DFT results

rhombohedral Ag1 C1 N1 S1 [R3m] (+0.5% uniaxial strain parallel to [1-100]) was studied in LDA, where its energy relative to the unstrained structure equals 0.007 meV/atom and its uniaxial tensile stress (negative in compression) equals 0.059 GPa.
Ag5Al [P4/mmm] (+1.5% uniaxial strain along [100]) was studied in EAM (force field), where its energy relative to the unstrained structure equals 0.909 meV/atom and its uniaxial tensile stress (negative in compression) equals 1.084 GPa.
Within r2SCAN+rVV10, rhombohedral S3 Sc2 [R-3c] (+0.8% (11-20) biaxial strain) is found to have an energy relative to the unstrained structure of 1.135 meV/atom and a mean in-plane stress σ∥ (positive = tensile) of 1.079 GPa.
Within vdW-DF-cx, trigonal Al1 C1 N1 Si1 [P3m1] (-1.2% (0001) biaxial strain) is found to have an energy relative to the unstrained structure of 4.991 meV/atom and a mean in-plane stress σ∥ (positive = tensile) of -6.431 GPa.
Within PBEsol, orthorhombic Al1 N3 Y2 [Immm] (+2.4% (010) biaxial strain) is found to have an energy relative to the unstrained structure of 15.84 meV/atom and a mean in-plane stress σ∥ (positive = tensile) of 7.964 GPa.
Within PET-OMat-S (machine-learned potential), TlAsF6 [R-3] (+3% biaxial strain in the (11-20) plane) is found to have an energy relative to the unstrained structure of 1.837 meV/atom and a mean in-plane stress σ∥ (positive = tensile) of 0.519 GPa.
orthorhombic As1 Ir1 Te1 [Pmn2_1] (-2% (100) biaxial strain) was studied in rSCAN, where its energy relative to the unstrained structure equals 15.49 meV/atom and its mean in-plane stress σ∥ (positive = tensile) equals -6.156 GPa.
CdBe3S3Se [Pmm2] (+3% uniaxial strain along [100]) was studied in MACE-MPA-0 (machine-learned potential), where its energy relative to the unstrained structure equals 4.980 meV/atom and its uniaxial tensile stress (negative in compression) equals 2.980 GPa.
zinc-blende InN (-1.5% (110) biaxial strain) was studied in r2SCAN, where its energy relative to the unstrained structure equals 5.497 meV/atom and its mean in-plane stress σ∥ (positive = tensile) equals -3.775 GPa.
Sc2InN3 [P-3m1] (-2.4% biaxial strain in the (0001) plane) was studied in PET-MAD-S 1.6 (machine-learned potential), where its energy relative to the unstrained structure equals 20.44 meV/atom and its mean in-plane stress σ∥ (positive = tensile) equals -12.17 GPa.
Within Tersoff (force field), 2H-Ge (+2.4% (0001) biaxial strain) is found to have an energy relative to the unstrained structure of 14.24 meV/atom and a mean in-plane stress σ∥ (positive = tensile) of 4.029 GPa.
Within PBEsol, trigonal Al2 In1 N3 [P-3m1] (+2% uniaxial strain parallel to [1-100]) is found to have an energy relative to the unstrained structure of 4.215 meV/atom and a uniaxial tensile stress (negative in compression) of 6.894 GPa.
Within GFN1-xTB (tight binding), GeSi7 [P-43m] (+2.4% uniaxial strain along [111]) is found to have an energy relative to the unstrained structure of 5.270 meV/atom and a uniaxial tensile stress (negative in compression) of 3.140 GPa.
orthorhombic Ag3 Ca1 Ga2 [Cmmm] ((001) in-plane biaxial strain of +2%, no out-of-plane cell relaxation) was studied in HSE06 (remark: doubtful), where its energy relative to the unstrained structure equals 7.032 meV/atom.
monoclinic Al1 Ga1 O2 S2 Zn1 [C2] (+2% (001) biaxial strain) was studied in MACE-MPA-0 (machine-learned potential), where its energy relative to the unstrained structure equals 5.856 meV/atom and its mean in-plane stress σ∥ (positive = tensile) equals 2.642 GPa.
rhombohedral Na2 O6 Te1 Ti1 [R3] (-0.8% (0001) biaxial strain) was studied in PBEsol, where its energy relative to the unstrained structure equals 1.422 meV/atom and its mean in-plane stress σ∥ (positive = tensile) equals -2.299 GPa.